Computed values

We ran ωB97M-V//ωB97X-D3(BJ) on the gas-phase dissociation W(CO)4(CNMe)⁺ → W(CO)3(CNMe)⁺ + CO (CNMe: methyl isocyanide) (remark: not checked against measurements; far from the other functionals) and found that its energy change on dissociation at 0 K is 1.70 eV.

When loss of H⁺ from gas-phase S(O)H₂⁺ leaving neutral S(O)H is calculated with ωB97M-V//ωB97X-D3(BJ) (remark: not checked against measurements), the energy change on dissociation at 0 K is 5.84 eV.